Computed values

Calculations on Zr5In3 in Cmmm, no. 65 with PBEsol yield an elastic Debye temperature of 273.2 K.
With PBEsol, we obtain for La8W2Te4SeS in C2/m, no. 12 an elastic Debye temperature of 209.5 K.